DFT results

Formula; Symmetry; Theory; Remark; Result
trigonal Ba2NiSn6; P-3m1, trigonal; DFT (r2SCAN); -; "L* (CIELAB colour) 78; color coordinate a* 2; color parameter b* -1; CIELAB chroma C* 3"
LiEuMo2O8; P2/c; DFT (r2SCAN); -; "O 2p orbital occupancy per atom 4.8; centroid of the occupied O 2p PDOS (E_VBM = 0) -2.39 eV"
trigonal EuMg2OsH8; P-3m1, trigonal; DFT (r2SCAN); -; "in-plane (ab) electron effective mass 0.69 m_e; electron effective mass along [001] 0.70 m_e"
monoclinic TmYO2(OH)2; Pm, monoclinic; hybrid DFT (HSE06); 4f levels left out; calculated Eg^dir 5.81 eV
rhombohedral C18H6Ca3O12; R-3, rhombohedral; r2SCAN+rVV10; -; "H-site Vzz 2.81 ×10²¹ V/m²; H quadrupolar asymmetry parameter ηQ 0.01; absolute value of the nuclear quadrupole coupling constant of hydrogen 0.194 MHz; highest-frequency H NQR line 0.146 MHz"
CoNi2; C2/m; DFT (r2SCAN); -; "ρλ along the worst axis 10.2 ×10⁻¹⁶ Ω m²; current spin polarization 69 %"
tetragonal Al2CTe; I-42d, tetragonal; DFT (r2SCAN); -; "rigidity modulus 59.5 GPa; modulus of elasticity in tension 148 GPa; negative ratio of transverse to axial strain 0.24; calculated density 4.31 g/cm³; bulk modulus (K) 96.0 GPa; universal anisotropy index (5G_V/GR + KV/KR − 6) 0.82"
orthorhombic LaYAuSi3; Fmmm, orthorhombic; DFT (r2SCAN); metallic, and in good metals electrons carry most of the heat; "Pugh's ductility index (B/G) 1.59; longitudinal sound velocity 5.33 km/s; vt 3.11 km/s; mean sound velocity vm 3.45 km/s; θD 372 K; glass limit of κ_lat 0.84 W/m-K"